Simulation summary

With DD-PBE0 on HSE06 geometries, we obtain for Ga on Zr's site next to La on Zr's site in monoclinic ZrO2 (P21/c) (charge -1, spin 1/2, about C1 symmetry, nucleus: O with 1 Ga at 1.93 Å, 1 O at 2.12 Å, 1 Zr at 2.13 Å and 1 La at 2.48 Å, 2.12 Å from the atom with the most spin) (remark: this charge is never the stable one) a ¹⁷O Fermi contact term of -63.3 MHz, an anisotropic ¹⁷O hyperfine coupling constant b (A∥ = a + 2b) of -75.2 MHz and an atomic spin population (Voronoi partitioning) of 0.465 electrons.

With PBEsol on HSE06 geometries, we obtain for a substitutional Mg impurity at the Hf site in HfO2 (Pca2_1, #29) (charge -1, spin 1/2, about C1 symmetry, nucleus: O with 3 Hf at 2.05 to 2.15 Å, 2.76 Å from the atom with the most spin) (remark: this charge is never the stable one; the electron may be partly the host's own) a ¹⁷O Fermi contact term of -3.67 MHz, an anisotropic ¹⁷O hyperfine coupling constant b (A∥ = a + 2b) of -4.90 MHz, an e²qQ/h for ¹⁷O of 2.08 MHz and an atomic spin population (Voronoi partitioning) of 0.029 electrons.

With r2SCAN on HSE06 geometries, we obtain for C on O's site next to Ga on Al's site in α-Al2O3 (R-3c) (charge +1, spin 1/2, about C1 symmetry, nucleus: O with 3 Al at 1.81 to 1.98 Å and 1 Ga at 2.08 Å, 2.56 Å from the atom with the most spin) (remark: this charge is never the stable one; in a test radical the isotropic part was over 25% off the all-electron value) a ¹⁷O Fermi contact term of -22.1 MHz and an anisotropic ¹⁷O hyperfine coupling constant b (A∥ = a + 2b) of -11.2 MHz.

Calculations on the complex formed by interstitial Li and a substitutional Hf impurity at the Si site in quartz (SiO2) (P3_221, #154) (charge 0, spin 1/2, about C2 symmetry, nucleus: O with 2 Si at 1.61 Å, 3.43 Å from the atom with the most spin, mean of 2 alike) with HSE06 (remark: this charge is never the stable one) yield a ¹⁷O Fermi contact term of -22.8 MHz, an anisotropic ¹⁷O hyperfine coupling constant b (A∥ = a + 2b) of -1.14 MHz, an e²qQ/h for ¹⁷O of -5.56 MHz, an asymmetry of the EFG tensor of 0.19, an atomic spin population (Voronoi partitioning) of 0.033 electrons and an atomic s spin population ρ_s (PAW sphere) of 0.002 electrons.

With PBEsol on HSE06 geometries, we obtain for the complex formed by a substitutional F impurity at the O site and a substitutional Ca impurity at the Ga site in monoclinic Ga2O3 (charge +1, spin 1/2, on the O site with 3 Ga at a mean 1.91 Å and the Ga site with 6 O at a mean 2.00 Å, about C1 symmetry, nucleus: O with 3 Ga at 1.84 to 1.97 Å, 2.79 Å from the atom with the most spin) a ¹⁷O Fermi contact term of -10.7 MHz, an anisotropic ¹⁷O hyperfine coupling constant b (A∥ = a + 2b) of -18.3 MHz, an e²qQ/h for ¹⁷O of 3.15 MHz and an atomic spin population (Voronoi partitioning) of 0.117 electrons.

With HSE06, we obtain for the complex formed by a substitutional La impurity at the Hf site and a substitutional F impurity at the O site in zircon-type HfSiO4 (charge -1, spin 1/2, about Cs symmetry, nucleus: O with 1 Si at 1.64 Å and 2 Hf at 2.08 to 2.18 Å, 1.64 Å from the atom with the most spin) (remark: this charge is never the stable one) a ¹⁷O Fermi contact term of -95.2 MHz, an anisotropic ¹⁷O hyperfine coupling constant b (A∥ = a + 2b) of -10.2 MHz, an e²qQ/h for ¹⁷O of -2.56 MHz, an asymmetry of the EFG tensor of 0.48, an atomic spin population (Voronoi partitioning) of 0.073 electrons and an atomic s spin population ρ_s (PAW sphere) of 0.010 electrons.

Calculations on a substitutional Ta impurity at the Hf site in ordered Hf0.5Zr0.5O2 (Pc, #7) (polar orthorhombic phase, Hf and Zr in alternate (001) planes, charge -1, spin 1, about C1 symmetry, nucleus: O with 1 Hf at 2.02 Å, 1 Zr at 2.08 Å and 1 Ta at 2.17 Å, 2.17 Å from the atom with the most spin) with PBEsol on HSE06 geometries yield a ¹⁷O Fermi contact term of 0.02 MHz, an anisotropic ¹⁷O hyperfine coupling constant b (A∥ = a + 2b) of 1.22 MHz, an e²qQ/h for ¹⁷O of 1.65 MHz and an atomic spin population (Voronoi partitioning) of 0.066 electrons.